Crystal  Space group  System  Theory  Remark  Result
orthorhombic Sc4InN5  Immm  -  DFT-PBE  -  computed bandgap energy 0.6 eV
monoclinic InGa2AlP4  Cm  -  DFT (LDA)  doubtful: it includes the strain energy of another functional's geometry  formation energy from the elements -0.4 eV atom⁻¹
monoclinic Si4GeCSn2  Pm  -  DFT-PBE  -  computed bandgap energy 0.0 eV
trigonal Ga2AlAs3  P3m1  (0001) plane strained biaxially by -1.2%  GLLB-SC  -  electron band mass 0.08 m0